Formula; Space group; Functional; Result
Tl2Cu2S3; Pnma; r²SCAN; band centre from the valence band top (filled shells, S 3p) -3.69 eV
CsKTiS3; C2/c; r2SCAN+rVV10; band centre from the valence band top (filled shells, S 3p) -1.89 eV
NaLiBaGeS4; I-4; r²SCAN; band centre from the valence band top (filled shells, S 3p) -1.52 eV
Ag2CdP2S6; C2/c; r2SCAN+rVV10; band centre from the valence band top (filled shells, S 3p) -2.69 eV
RbTlSnCl6; P-31c; r2SCAN+rVV10; "band centre from the valence band top (filled shells, Sn 5s) -7.99 eV; electrons per atom (filled shells, Sn 5p) 1.8; electrons per atom (filled shells, Cl 3p) 5.5; band centre from the valence band top (filled shells, Cl 3p) -1.58 eV"